First-principles data

Q: What does GW (G0W0@PBE) give for In2YN3 (Immm) ((001)-plane biaxial strain: +1.6%)?
A: The theoretical minimum direct band gap is 0.757 eV.

Task: estimate the PBEsol result for aluminium arsenide (under uniaxial strain of -1.5% in the [111] direction).
Answer: lowest ω_opt(Γ) (< 0 if imaginary) 355.7 cm⁻¹

Task: estimate the PBE result for Ni2In-type InCu2.
Answer: volume per atom 15.6 A^3/atom

Task: estimate the PBE+U result for EuSiAs (Pnma).
Answer: magnetic moment per atom 2.33 μB/atom

Task: estimate the MACE-MPA-0 (machine-learned potential) result for KFe2Hg9 (P6/mmm).
Answer: E_form 0.18 eV atom⁻¹

Task: estimate the PBEsol result for SrCaRu2O6 (Amm2) (-0.8% uniaxial strain along [001]).
Answer: volume per atom 11.4 A^3/atom

Task: estimate the PET-OMat-S (machine-learned potential) result for PbSi4C5 (R3m) ((0001)-plane biaxial strain: -2.4%) (remark: without LO-TO splitting).
Answer: top zone-centre optical mode 914 cm⁻¹

Task: estimate the PBEsol result for NiZnInSb (P3m1) (+1% biaxial strain in the (0001) plane).
Answer: DOS near EF (about ±0.2 eV) 0.399 states/eV per atom, avg. Fermi velocity vF 7.600 10⁵ m/s, E_strained − E_unstrained 2.138 meV/atom and mean biaxial stress (tension positive) 1.639 GPa

Q: What does GFN1-xTB (tight binding) give for 2H-WSe2 (P63/mmc) (-2.4% biaxial strain in the (0001) plane)?
A: The lowest ω_opt(Γ) (< 0 if imaginary) is 25.61 cm⁻¹.

Q: What does r2SCAN give for Al2LuLaO6 (R32)?
A: The me* is 1.54 m₀.

Task: estimate the HSE06@PBE result for AlGa4In3S8 (P3m1).
Answer: theoretical minimum direct band gap 2.029 eV

Q: What does PBE give for a 2D sheet of Ga2Bi2SeS3Te2 (remark: doubtful)?
A: The ionization potential (IP) is 5.21 eV.

Task: estimate the SevenNet-l3i5 (machine-learned potential) result for ZnCuSi2O6 (R3).
Answer: isotropic shear modulus μ (Hill approximation) 32.99 GPa, Young's modulus E in the Hill approximation 93.19 GPa, C11 337.8 GPa, C12 144.6 GPa, C13 92.39 GPa and C33 280.3 GPa

Task: estimate the GFN1-xTB (tight binding) result for AlInPAs (P3m1) ((0001)-plane biaxial strain: -0.5%).
Answer: E_strained − E_unstrained 0.489 meV/atom and mean biaxial stress (tension positive) -0.665 GPa

Q: What does PBEsol give for Cu3Ba2YO7 (Pmmm) ((010)-plane biaxial strain: -3%)?
A: The longest Y–neighbour distance in the first coordination sphere is 2.389 Å and the lattice strain Δd/d0 of the (010) planes is 2.633 %.

Q: What does PBEsol give for ZnSe (Fm-3m)?
A: The ρ is 6.526 g/cm3, the average nearest-neighbour interatomic distance is 2.638 Å, the cell length a is 5.277 Å and the mean distance between the zinc site and the 6 closest atoms is 2.638 Å.
In experiments on ZnSe (zincblende, F-43m), the density is 5.27 g/cm³.

Task: estimate the PET-MAD-S 1.6 (machine-learned potential) result for V3PdCu3In (P4mm).
Answer: isotropic shear modulus μ (Hill approximation) 56.27 GPa, Young's modulus E in the Hill approximation 148.9 GPa, C11 184.0 GPa, C12 111.1 GPa, C13 123.2 GPa and C33 180.4 GPa

Q: What does PBE give for Hg2AsCl (P3m1)?
A: The theoretical bandgap energy is 0.00 eV.

Task: estimate the SevenNet-l3i5 (machine-learned potential) result for PdCo2VSi2 (P21/m).
Answer: volume per atom 12.4 A^3/atom

Q: What does LDA give for aluminum trihydride (R-3c) ((0001)-plane biaxial strain: -1.6%) (remark: without LO-TO splitting)?
A: The top zone-centre optical mode is 1896 cm⁻¹.

Task: estimate the rev-vdW-DF2 result for WCu2S2Se2 (P2) ([010] axis strained by +4.5%, remaining dimensions unchanged).
Answer: E_strained − E_unstrained 11.12 meV/atom

Q: What does r2SCAN give for Bi2In2Pd3 (C2/m)?
A: The volume per atom is 22.1 A^3/atom.

Task: estimate the PBE+D3(BJ) result for Zr2S3Te (P3m1) ((0001)-plane biaxial strain: -1.5%).
Answer: DOS near EF (about ±0.2 eV) 0.533 states/eV per atom, E_strained − E_unstrained 4.415 meV/atom and mean biaxial stress (tension positive) -1.973 GPa

Q: What does optB88-vdW give for GePb4C (P3m1)?
A: The volume per atom is 28.0 A^3/atom.

Task: estimate the PBE result for GaFe12Sc2Ge11 (P-6m2).
Answer: E_form -0.30 eV atom⁻¹

Task: estimate the SevenNet-l3i5 (machine-learned potential) result for In3GaAlN5 (Cm).
Answer: isotropic shear modulus μ (Hill approximation) 63.75 GPa and Young's modulus E in the Hill approximation 166.9 GPa

Task: estimate the MACE-MPA-0 (machine-learned potential) result for CeO (R3m) (at 6 GPa) (remark: not the ground state; doubtful).
Answer: volume per atom 18.4 A^3/atom

Q: What does LDA give for MoWSe3Te (P3m1) (under uniaxial strain of -2.25% in the [1-100] direction) (remark: without LO-TO splitting)?
A: The top zone-centre optical mode is 347 cm⁻¹.

Task: estimate the rigid-ion Morse (force field) result for Sn3SiO8 (Cmmm) ((100)-plane biaxial strain: +1%).
Answer: E_strained − E_unstrained 3.205 meV/atom and mean biaxial stress (tension positive) 4.577 GPa

Task: estimate the revPBE result for zirconium monosulfide (P63/mmc) (remark: doubtful).
Answer: avg. Fermi velocity vF 3.551 10⁵ m/s

Task: estimate the LDA result for Al3BN4 (P3m1) (pressurized to 6 GPa).
Answer: volume per atom 8.9 A^3/atom

Q: What does r2SCAN give for Ba3NAs (Pm-3m) (remark: doubtful: two programs disagree under PBEsol)?
A: The lowest ω_opt(Γ) (< 0 if imaginary) is -187.2 cm⁻¹.